Computed values

Ti6Cd2P in P-62m by r2SCAN → atomic volume 17.4 A^3/atom
Ti2AlC MAX phase in P63/mmc, -2% uniaxial strain along [0001] by r2SCAN → near-Fermi-level density of states (DOS, window half-width ≈ 0.2 eV) 0.318 states/eV per atom, strain energy E$_s$ 4.869 meV/atom, uniaxial stress (tension positive) -5.679 GPa